Crystal; Space group; Functional; Result
BaPdCl₄; Pbcn; r2SCAN+rVV10; bulk modulus K 29 GPa
Y₂AgBi₄; P4̄m2; r2SCAN+rVV10; average interband ε₂ between 800 and 2500 nm 27
CdNpMoO6; P42nm; r2SCAN+U; "convex hull distance ΔE_hull 201 meV atom⁻¹; volumetric mass density 7.60 g/cc"
Sc2Ta3C4; C2/m; r2SCAN; "CIE L* 72; CIELAB a* 1; colour coordinate b* 6; chroma in the CIE L*a*b* colour space 6"
TiNbO4(OH); Pnma; r2SCAN+rVV10; CBM effective mass 2.00 mₑ
Ti₂PS₂; R3̄m; r2SCAN+rVV10; "interband contribution to ε2 at 0.5 eV 19; interband contribution to ε2 at 0.75 eV 21; interband contribution to ε2 at 1 eV 22; interband contribution to ε2 at 1.25 eV 15; interband contribution to ε2 at 1.5 eV 11; interband contribution to ε2 at 2 eV 10"
NaLaGa₄; P6̄m2; r2SCAN; computed band gap 0.00 eV
C₂H₅Cl; P2₁/c; r2SCAN+rVV10; "rate of change of the band gap with pressure -112 meV/GPa; computed band gap volume deformation potential 1.01 eV; computed change in the smallest direct energy gap per unit volumetric strain 0.84 eV; bulk modulus B 9.0 GPa"
Ba₂Sm₂Fe₄O₁₁; Cmmm; r2SCAN+U; "Pugh ratio (K/G) 1.92; speed of sound (longitudinal) 6.34 km s⁻¹; vt 3.51 km s⁻¹; mean sound velocity vm 3.92 km s⁻¹; characteristic Debye temperature Θ 500 K; glass limit of κ_lat 1.4 W/(m·K)"
TiPdPtGa; I4̄m2; r2SCAN; atomic volume 14.9 Å3/atom
Ca2Ni4GeP3; P-4m2; r2SCAN; bulk modulus K 124 GPa
CaAlIO₆; P3̄1c; r2SCAN; "principal component of the electric field gradient at the oxygen site 13.7 ×10²¹ V/m²; η of the EFG at O 0.29; magnitude of the O quadrupole coupling constant 8.48 MHz; highest pure quadrupole resonance frequency of oxygen 2.50 MHz"